DFT results

According to r2SCAN, rhombohedral Co2CaNa2F8 in R-3m has a largest on-site spin moment of 2.710 μB.
At the PBEsol level, TiHf3O8 in Cmmm shows a density of 8.320 g/cc, an average nearest-neighbor distance of 2.012 Å, a unit cell dimension a of 6.719 Å, a b-axis lattice constant of 6.730 Å, a lattice parameter c of 6.279 Å and an average nearest-neighbor distance at the 6-coordinate Hf site of 2.070 Å.
At the PBEsol level, orthorhombic ordered In0.4Ga0.6Sb in Imm2 shows an average volume per atom of 30.9 Å^3/atom.
At the PET-OMat-S (machine-learned potential) level, HfWN2 in P3m1 shows a Voigt–Reuss–Hill shear modulus of 25.14 GPa, an aggregate Young's modulus Y (VRH) of 72.45 GPa, a C11 of 221.2 GPa, a C12 of 162.2 GPa, a C13 of 197.9 GPa and a C33 of 400.1 GPa.
According to PBEsol, cubic ordered BeTe0.25Se0.75 in P-43m (remark: without LO-TO splitting) has a highest Γ-point phonon frequency of 615 1/cm.
At the PBE level, monoclinic FeRbPBr in Cc (remark: doubtful) shows an incompressibility of 17 GPa.
According to r2SCAN, trigonal HgCdMgSe3 in P3m1 (+1.6% biaxial strain in the (11-20) plane) has an average volume per atom of 28.7 Å^3/atom.
At the MACE-MPA-0 (machine-learned potential) level, hexagonal AlCdTi4C2 in P-6m2 (remark: without LO-TO splitting) shows a highest Γ-point phonon frequency of 534 1/cm.
According to PBE, monoclinic ordered In0.25Al0.75As in Cm (+2% uniaxial strain along [001]) has a calculated minimum vertical band gap of 1.128 eV.
At the AM05 level, tetragonal Pt3Fe3TaSc in P-4m2 (+2% biaxial strain in the (001) plane) shows a calculated band gap of 0.00 eV.
According to PBE, Zr2CSi in Pmmn has a mean density of states in a window of roughly ±0.2 eV centred on EF of 0.275 states/eV per atom.
At the HSE06@PBE level, a sheet of In3GaSe3S (+1.5% biaxial strain in its plane) shows a calculated minimum vertical band gap of 2.288 eV.
At the PBEsol level, trigonal Al2Ta3Ti3C4 in P3m1 (+0.5% biaxial strain in the (10-10) plane) shows a mean density of states in a window of roughly ±0.4 eV centred on EF of 0.309 states/eV per atom, an E_strain of 0.914 meV/atom and a mean in-plane stress σ∥ (positive = tensile) of 2.125 GPa.
At the PBE level, tetragonal TiCdCu2S4 in I-42m (remark: without LO-TO splitting) shows a highest Γ-point phonon frequency of 401 1/cm.
According to r2SCAN, 2H-Si0.5Ge0.5 has an average volume per atom of 21.4 Å^3/atom.
At the MACE-MPA-0 (machine-learned potential) level, hexagonal GaRu2 in P6_3/mmc shows an incompressibility of 257 GPa.
According to rigid-ion Morse (force field), tetragonal Ti4Ca2SrBaO12 in I4/mmm (+2% biaxial strain in the (001) plane) has an E_strain of 7.474 meV/atom and a mean in-plane stress σ∥ (positive = tensile) of 4.855 GPa.
At the PBE level, diamond-cubic Ge in Fd-3m shows an incompressibility of 60 GPa. Experimentally, it has a bulk modulus of 77 GPa (diamond structure, single crystal).
At the r2SCAN+D3(BJ) level, monoclinic ordered GaP0.75As0.25 in Cm shows a harmonic mean of the directional hole effective masses of 0.207 m₀, a Voigt–Reuss–Hill shear modulus of 55.95 GPa, an aggregate Young's modulus Y (VRH) of 138.1 GPa, a ν (Hill average) of 0.234 and a Vickers hardness (empirical model) of 8.449 GPa.
At the PBE level, CrTi2HfN4 in Pmmm (-2% biaxial strain in the (001) plane) shows a magnetic moment per atom of 0.21 μB/atom.
According to HSE06, Cd5S4Te in I-4m2 has a calculated minimum vertical band gap of 1.489 eV. When CdS0.8Te0.2 (alloy, wurtzite, P63mc) is measured, the optical gap is 2.0 eV (film, direct allowed transition, optical transmission).
According to PBE, hexagonal Fe9BaP5 in P6_3/mmc has an average volume per atom of 13.2 Å^3/atom.
According to PBE, ZrMoS5 in Pm has a mean density of states in a window of roughly ±0.2 eV centred on EF of 0.376 states/eV per atom.
At the PBEsol level, tetragonal ZnAgPt2 in P4/mmm shows a mean density of states in a window of roughly ±0.2 eV centred on EF of 0.346 states/eV per atom and a Fermi-surface average of vF of 9.004 10⁵ m/s.